We ran RPBE on a single adsorbed titanium atom on (0001)-oriented cobalt strained 1.5% in biaxial tension (remark: the same calculation in r2SCAN+rVV10 missed its lab check on metal adatoms) and found that its adsorption energy relative to the free atom (negative = bound) is -4.799 eV.
We ran HSE06-D3//r²SCAN+rVV10 on CF2 on fluorinated α-Al2O3(1-102) with a terminal F coverage of 8.2 nm⁻² and a bridging F coverage of 8.2 nm⁻² (not dissociated, surface concentration 0.82E14 cm-2) (remark: not checked against measurements; the surface is metastable, as it has a lower form; a bond of the surface opens) and found that its adsorption energy, negative when adsorption is favourable is -1.48 eV.
We ran transition-state theory on r²SCAN+rVV10 on a bismuth adatom on zinc (0001) (remark: this method missed its lab check on barriers; only a scale, as the barrier is under 3 kT) and found that its per-path rate constant for hopping in the lowest-barrier direction at 250 °C is 1.4e+11 s⁻¹ and its per-path rate constant for hopping in the lowest-barrier direction at 400 °C is 2.4e+11 s⁻¹.
We ran DFT-HSE06 on Si on Hf's site near the interface of amorphous HfO2 on amorphous SiO2 (0.3 Å into the amorphous HfO2 from interface 2, at a site bonded to 7 O) (remark: one site in one model) and found that its integrated spin density in charge state -1 is 1 μB, its shortest bond length of the Si atom, to O, charge state -1 is 1.598 Å, its atomic charge of Si in the intrinsic atomic orbital basis, charge state -1 is 1.76 e and its maximum Hirshfeld spin moment on a single atom (Hf), charge state -1 is 0.33 μB.
We ran DD-PBE0 on HSE06 geometries on B on C's site next to P on Si's site in 3C-SiC (F-43m) (3C polytype, charge +1, spin 1/2, about Cs symmetry, nucleus: P with 3 C at 1.83 Å and 1 B at 1.86 Å, part of the defect, 1.86 Å from the atom with the most spin) (remark: probably depends on the cell's size; the isotropic part lacks core polarization) and found that its A_iso(³¹P) is -39.8 MHz and its ³¹P dipolar HFC A_dip (A∥ = A_iso + 2A_dip) is -1.25 MHz.
We ran PBEsol on rescaled r²SCAN geometries on Cl trapped at a vacancy of Si in CoSi (P213) (Cl next to 7 Co and 3 Si, including the vacancy's formation, Cl taken from Cl2 gas, removed Si referred to the pure element) (remark: not checked against measurements) and found that its E_sol (no ZPE) is 4.34 eV and its heat of solution with the ZPE correction calculated in r2SCAN is 4.37 eV.
We ran DD-PBE0 on HSE06 geometries on Ni on Ti's site in rutile TiO2 (P42/mnm) (charge +2, spin 1, about Cs symmetry, nucleus: Ni with 6 O at 1.85 to 1.87 Å, part of the defect, 1.86 Å from the atom with the most spin) (remark: transition-metal guests' couplings missed their lab check; a lower, rearranged state exists; the ground state is unsure; much of the isotropic part may be the PAW potential's error; the orbital term is left out, and may be large) and found that its Fermi contact term for ⁶¹Ni is 16.3 MHz.
When an N atom (bonded to 2 C and Si, and to Al of the surface) of intact adsorbed SiMe3(NMe2) on AlN(0001) slab with three F adatoms per four first-layer Al atoms (adsorbed at an areal density of 1.00/nm²) is calculated with r²SCAN ΔSCF on r²SCAN+rVV10 geometries (remark: its lab check passed, but had no case like this; the slab has an unscreened polarization field; the slab's own field lowers the top's lines by roughly 0.55 eV against the substrate's; a bond of the surface opens), the N 1s core-level binding energy (CLBE, from the surface's pre-adsorption vacuum level, aligned to one measured peak) is 405.56 eV, the nitrogen 1s core-electron binding energy shift (ΔCEBE) from the same level in the substrate is 2.23 eV and the initial-state contribution to the N 1s core-level shift relative to the substrate peak is 1.85 eV.
We ran HSE06 ΔSCF on r²SCAN geometries on an O atom (of a hydroxyl; neighbours Ga at 1.91 Å (which has 4 O), Zn at 2.03 Å (4 O), Zn at 2.12 Å (4 O); H at 1.027 Å; 1.03 Å from the defect) at interstitial H (charge -1; as a hydroxyl; nearest metals Zn at 2.5 Å, Ga at 2.5 Å, Zn at 2.5 Å, Ga at 2.6 Å and Ga at 3.0 Å) in amorphous oxide of Ga and Zn in the atomic ratio 1:1 (remark: a learned potential made the glass; metals trap two of the electrons; includes a lasting rearrangement of the glass; without the cell's charged background, about 0.2 eV higher per unit of positive charge) and found that its O 1s BE shift vs. mean O BE of the defect-free film is 1.62 eV.
We ran DFT-r2SCAN on Si migration by the vacancy mechanism in IrO2 (P42/mnm) (on Ir's site, paired with a vacancy of Ir) (remark: this method missed its lab check) and found that its diffusion activation energy at constant vacancy concentration is 4.32 eV.
We ran RPBE//r²SCAN+rVV10 on the reaction O-GaEt2* + O → O-GaEt(CH2CH2)* + OH (hydrogen abstraction by a radical; following O-H* + GaEt3 → O-GaEt2* + C2H6; the grafted Ga is bonded to one O and one OH of the surface) on (010)-oriented β-Ga2O3 with a hydroxylated surface, 5.8 terminal and 5.8 bridge-bonded OH per nm² (1.37 nm² surface cell) (remark: not checked against measurements) and found that its ΔE_rxn from the separated reactants to the separated products is -0.52 eV.
When Ni(CH2CHCH2)2 on Ni/Si-terminated NiSi(111) with 2.6 preadsorbed Si atoms per nm² (surface cell area 1.16 nm²) is calculated with RPBE//rev-vdW-DF2 (remark: the same calculation in rev-vdW-DF2 missed its lab check on clean surfaces), the surface binding energy of the adsorbate, E_b (negative if bound) is -0.43 eV and the ΔE_ads relative to the clean surface (positive = weaker adsorption) is 1.35 eV.